Crystal  System  Functional  Remark  Result
clean W(110)  MoF6 adsorbed on a full inhibitor layer of butylphosphonic acid (bound by BuPO3H2 → PC4H10O3* + ½ H2; 5.4 per nm²), less one molecule per cell,, supercell area of 1.48 nm²  r²SCAN+rVV10  the reference layer relaxed to a lower form  d_min(F_molecule–H_inhibitor) 1.40 Å; shortest F–W distance between the molecule and the surface (F in the molecule, W in the surface) 2.11 Å; precursor Mo height above the top non-hydrogen atom of the undisturbed layer -4.0 Å; net Bader charge of the adsorbed molecule -1.81 e
clean Mo(110)  MoF6 adsorbed on a full inhibitor layer of acetic acid (bound by AcOH → C2H3O* + O* + ½ H2; 3.9 per nm²), supercell area of 1.54 nm²  r²SCAN+rVV10  the adsorbed precursor is ionized, so this holds only at about one per cell  d_min(F_molecule–H_inhibitor) 2.16 Å; precursor Mo height above the top non-hydrogen atom of the undisturbed layer 1.4 Å; net Bader charge of the adsorbed molecule -0.73 e
bare Cu(111)  bis(hexafluoroacetylacetonato)copper adsorbed on a full inhibitor layer of aniline (bound by aniline → C6H6N* + ½ H2; 5.4 per nm²), 1.48 nm² cell  r²SCAN+rVV10  crowded by its periodic images  d_min(F_molecule–H_inhibitor) 2.42 Å; precursor Cu height above the top non-hydrogen atom of the undisturbed layer 3.0 Å; net Bader charge of the adsorbed molecule -0.26 e